Calculated properties

formula  symmetry  functional  electronic density of states near the Fermi level (within about 0.4 eV) [states/eV per atom]
Ag3Co4Si4  I-43m, No. 217  MS-B86bl  0.508